{"formula": "the reaction Al(N(CH3)2)* + H* → Al* + HN(CH3)2* on Al-terminated Ni2Al3(10-11)", "xc": "optB88-vdW//rev-vdW-DF2", "remark": "the same calculation in rev-vdW-DF2 missed its lab check; the saddle is only one stage's, and another may be higher; DFT didn't follow the whole path", "activation barrier from the separately adsorbed reactants [eV]": 1.67}